Computed values

Formula	Symmetry	System	Theory	Result
Y2NF3	P-4m2, no. 115	-	DFT (r2SCAN)	G 56 GPa; elastic modulus (E) 146 GPa
Fe3Ge	Pm-3m	(211) surface	DFT (r2SCAN)	E_surf 1.99 J m-2
GeB2O5	P21, no. 4	-	hybrid DFT (HSE06)	theoretical VBM–CBM gap 5.90 eV
intermetallic MnFe6Co2	C2/m, no. 12	-	phonons alone in PBEsol, with the spins held in order, at 300 K	electron mean free path due to electron-phonon scattering at 300 K 5.9 nm; phonon-limited electrical resistivity at 300 K 16.97 micro-ohm cm